With DFT (r2SCAN), we obtain for PtIrO4 in I41md a formation enthalpy of -0.76 eV atom⁻¹. With DFT-PBE, we obtain for ScWC2 in R-3m a formation enthalpy of -0.39 eV atom⁻¹. Calculations on MnB2O4 in I422 with r²SCAN+U yield a formation enthalpy of -2.35 eV atom⁻¹. Calculations on AgS in Cmce with HSEsol yield a formation enthalpy of -0.04 eV atom⁻¹. With r²SCAN+D4, we obtain for Cd3SbSe4I in P63mc a formation enthalpy of -0.59 eV atom⁻¹. Calculations on BaVS3 in P4/mmm with DFT (r2SCAN) yield a formation enthalpy of -1.51 eV atom⁻¹. With r²SCAN+U, we obtain for Cs2AlCrF6 in Fm-3m a formation enthalpy of -3.05 eV atom⁻¹. With r²SCAN+U, we obtain for MnGeO3 in R3c a formation enthalpy of -1.91 eV atom⁻¹.